Calculated properties

* Ru(EtCp)2 adsorbed on bare monoclinic HfO2(001), molecular adsorption, coverage 0.95 nm⁻²: r2SCAN+rVV10 (remark: partly dissociated, with a bond stretched by over 18%; the surface is metastable, as it has a lower form; a bond of the surface opens) deformation energy of the surface 1.41 eV, adsorbate preparation energy 3.30 eV, ΔE_int of the deformed adsorbate and slab -6.02 eV, adsorption energy contribution from nonlocal vdW correlation -1.00 eV